Calculated properties

Sr5SbP2O12 in P2/m
functional: PBE
remark: doubtful: the cell and its end members may not have kept one structure
Sr5Sb3O12–Sr5P3O12 mixing energy (P-1 endmembers as reference): -46.66 meV per atom